First-principles data

According to DFT-PBEsol, ordered Sn₀.₀₆₂₅Si₀.₃₁₂₅Ge₀.₆₂₅ [Imm2, orthorhombic] (remark: doubtful: it includes the strain energy of another functional's geometry) has an excess enthalpy over a mechanical mixture of Amm2 Sn₃Ge₅ and Amm2 Si₃Ge₅ of 19.92 meV per atom.